Computed values

When Cs₂KBr₃ (cesium potassium bromide) (#164) is calculated with r²SCAN+rVV10, the mean net atomic charge of Cs from Bader analysis is 0.83 e, the mean net atomic charge of K from Bader analysis is 0.85 e and the mean net atomic charge of Br from Bader analysis is -0.84 e.

When Ca2PtCu3Sn4 (P-4m2) is calculated with DFT (r2SCAN), the CIELAB lightness is 78, the a* is 11, the CIE 1976 b* coordinate is 8 and the C* value in CIELAB color space is 14.

We ran DFT (r2SCAN) on RbGaAs2O7 (P-1) and found that its r2SCAN band gap without spin-orbit coupling is 3.77 eV.

When CaYAl3O7 (Cmm2) is calculated with DFT (r2SCAN), the mean net atomic charge of Ca from Bader analysis is 1.65 e, the mean net atomic charge of Y from Bader analysis is 2.30 e, the mean net atomic charge of Al from Bader analysis is 2.55 e and the mean net atomic charge of O from Bader analysis is -1.66 e.

We ran r²SCAN+U on TiSn₂V₃(PO₄)₆ (#1) and found that its EFG tensor eigenvalue V_zz for Ti is 1.37 ×10²¹ V/m², its asymmetry parameter η of the Ti EFG tensor is 0.62, its magnitude of the Ti quadrupole coupling constant is 8.16 MHz and its highest Ti NQR frequency is 1.68 MHz.

When AgAu4Zn8 (Pmm2) is calculated with DFT (r2SCAN), the ε_2^inter(3 eV) is 11 and the ε_2^inter(5 eV) is 3.9.

When CuSn₂TeS₃ (#166) is calculated with r²SCAN+rVV10, the EFG tensor eigenvalue V_zz for Cu is 6.33 ×10²¹ V/m², the asymmetry parameter η of the Cu EFG tensor is 0.00, the magnitude of the Cu quadrupole coupling constant is 33.7 MHz, the highest Cu NQR frequency is 16.8 MHz, the EFG tensor eigenvalue V_zz for Te is 1.97 ×10²¹ V/m² and the asymmetry parameter η of the Te EFG tensor is 0.00.

When Mn₂PdI₆ (manganese palladium iodide) (#162) is calculated with r²SCAN+U+rVV10, the hole eff. mass (ab plane) is 4.0 m_0 and the hole eff. mass (c direction) is 3.9 m_0.

When CoIrCl₆ (cobalt iridium chloride) (#1) is calculated with hybrid DFT (HSE06), the calculated E_g is 0.95 eV.

When Cs₃AcPu₂Te₆ (cesium actinium plutonium telluride) (#12) is calculated with r²SCAN+rVV10, the energy above the convex hull is 4 meV atom⁻¹, the cohesive energy of the solid is 3.95 eV per atom, the crystallographic density D_x is 6.13 g/cm³ and the ΔH_f (incl. SOC) is -1.546 eV per atom.

When Sc2Co2Sn (Cmmm) is calculated with DFT (r2SCAN), the Fermi-level DOS projected onto Sc 3d orbitals (per eV per Sc atom) is 0.39, the Fermi-level DOS projected onto Co 3d orbitals (per eV per Co atom) is 0.36, the Fermi-level DOS projected onto Sn 5s orbitals (per eV per Sn atom) is 0.026 and the Fermi-level DOS projected onto Sn 5p orbitals (per eV per Sn atom) is 0.29.

We ran r²SCAN+U+rVV10 shifted to the HSE06 gap on CoFeBrCl4 (C2/m) and found that its calculated optical absorption onset relative to E_g is 0.09 eV, its E_onset (direct absorption, α = 10/μm) is 2.82 eV, its direct optical absorption coefficient α at λ = 589 nm is 0.00 per μm and its η_max of an ideal 0.5 μm thick solar cell (direct transitions only) is 13.9 %.